RPBE on rescaled r2SCAN geometries predicts that PtAl [P2₁3, #198] (remark: not checked against measurements) has a bulk Sharvin conductance per unit area in the [11̄0] direction at 300 K of 0.226 ×10¹⁵ S/m².
r2SCAN on rescaled PBEsol geometries gives CoAl [Pm3̄m, #221] (remark: not checked against measurements) a bulk Sharvin conductance per unit area in the [11̄0] direction at 300 K of 0.379 ×10¹⁵ S/m².
r²SCAN gives Al [Fm3̄m, #225] (remark: not checked against measurements) a bulk Sharvin conductance per unit area in the [011] direction at 300 K of 1.37 ×10¹⁵ S/m².
r²SCAN predicts that Ir [Fm3̄m, #225] (remark: not checked against measurements) has a bulk Sharvin conductance per unit area in the [12̄1] direction at 300 K of 1.99 ×10¹⁵ S/m².
PBEsol + non-self-consistent spin-orbit coupling on rescaled r2SCAN geometries predicts that MoP [P-6m2] (remark: not checked against measurements) has a bulk Sharvin conductance per unit area in the [12̄10] direction at 300 K of 0.627 ×10¹⁵ S/m².
PBEsol on rescaled r2SCAN geometries predicts that Ru [P6₃/mmc, #194] (remark: not checked against measurements) has a bulk Sharvin conductance per unit area in the [21̄1̄0] direction at 300 K of 1.47 ×10¹⁵ S/m².
PBEsol on rescaled r2SCAN geometries gives WC [P6̄m2, #187] (remark: not checked against measurements) a bulk Sharvin conductance per unit area in the [11̄00] direction at 300 K of 0.303 ×10¹⁵ S/m².
r²SCAN gives RhAl [Pm3̄m, #221] (remark: not checked against measurements) a bulk Sharvin conductance per unit area in the [001] direction at 300 K of 0.469 ×10¹⁵ S/m².
PBEsol + non-self-consistent spin-orbit coupling on rescaled r2SCAN geometries gives W [Im3̄m, #229] (remark: not checked against measurements) a bulk Sharvin conductance per unit area in the [111] direction at 300 K of 0.869 ×10¹⁵ S/m².
PBEsol on rescaled r2SCAN geometries predicts that Mo₃Al [Pm3̄n, #223] (remark: not checked against measurements) has a bulk Sharvin conductance per unit area in the [100] direction at 300 K of 0.556 ×10¹⁵ S/m².
r²SCAN predicts that Mo₂N [I4₁/amd, #141] (remark: not checked against measurements) has a bulk Sharvin conductance per unit area in the [110] direction at 300 K of 0.902 ×10¹⁵ S/m².
r2SCAN on rescaled PBEsol geometries gives Co [P63/mmc] (remark: not checked against measurements) a bulk Sharvin conductance per unit area in the [12̄10] direction at 300 K of 1.06 ×10¹⁵ S/m².